First-principles data

According to DFT (LDA), Ga2Al3P3As2 [Cm] has a hole mass (harmonic mean over directions) of 0.241 m_e.
According to DFT-r2SCAN, SiO2 [P6222] (+2.4% biaxial strain in the (0001) plane, other dimensions held) (remark: doubtful) has a hole mass (harmonic mean over directions) of 2.559 m_e.
According to DFT-PBE, MgZn4S3Se2 [R3m] has a hole mass (harmonic mean over directions) of 0.386 m_e.
According to PBE+D3(BJ), LiAgS [F-43m] has a hole mass (harmonic mean over directions) of 0.300 m_e, a shear modulus (Hill average) of 19.14 GPa, a Young's modulus (Hill average) of 51.99 GPa, an elastic constant C11 of 87.27 GPa and an elastic constant C12 of 47.75 GPa.
At the rev-vdW-DF2 level, WMoO6 [Pm] (remark: doubtful) shows a hole mass (harmonic mean over directions) of 1.774 m_e.
At the revTPSS level, SnSi3O8 [Cmmm] shows a hole mass (harmonic mean over directions) of 1.354 m_e.
According to r2SCAN+D3(BJ)-ATM, SrHgPCl [Pmm2] (remark: doubtful) has a hole mass (harmonic mean over directions) of 0.963 m_e.
At the revPBE level, PbMgFeH6 [F-43m] (at 8 GPa) shows a hole mass (harmonic mean over directions) of 2.539 m_e.